First-principles data

Sc5Te6 (space group P-3m1); r2SCAN+rVV10 (remark: metallic, and in good metals electrons carry most of the heat); bulk over shear modulus 1.53; longitudinal sound speed 4.38 km/s; transverse sound speed 2.59 km/s; mean sound speed 2.86 km/s; Debye temperature 284 K; minimum lattice thermal conductivity 0.59 W/(m K)
PtAuSb4 (space group P21/c); r2SCAN (remark: metallic, and in good metals electrons carry most of the heat); bulk over shear modulus 2.13; longitudinal sound speed 3.93 km/s; transverse sound speed 2.11 km/s; mean sound speed 2.36 km/s; Debye temperature 243 K; minimum lattice thermal conductivity 0.54 W/(m K)
FeAl5 (space group Pmma); r2SCAN (remark: metallic, and in good metals electrons carry most of the heat); bulk over shear modulus 1.75; longitudinal sound speed 6.68 km/s; transverse sound speed 3.81 km/s; mean sound speed 4.23 km/s; Debye temperature 510 K; minimum lattice thermal conductivity 1.3 W/(m K)
C10H28ClN5O11S (space group C2); r2SCAN+rVV10; bulk over shear modulus 2.71; longitudinal sound speed 4.42 km/s; transverse sound speed 2.20 km/s; mean sound speed 2.47 km/s; Debye temperature 362 K; minimum lattice thermal conductivity 1.2 W/(m K)